With DFT-PBEsol, we obtain for Mn4WHf (F-43m, cubic) (+4.5% axial strain in the [111] direction) an atomic volume of 12.9 A^3/atom.